Computed values

compound; symmetry; method; magnetic moment [μB per atom]
TiOsB; P-62m, hexagonal; r2SCAN; 0.00